| Crystal | Symmetry | System | Functional | Result |
|---|---|---|---|---|
| BaCs2Te2O8 | No. 8 | (001) slab | DFT (r2SCAN) | specific surface energy 0.2 J/m^2 |
| MnHf8B18 | No. 166 | - | DFT (r2SCAN) | calculated density 10.55 g/cm^3; energy above the convex hull of competing phases 28 meV per atom; cohesive energy (E_coh) 7.09 eV atom⁻¹; DOS(EF) 0.10 per eV per atom |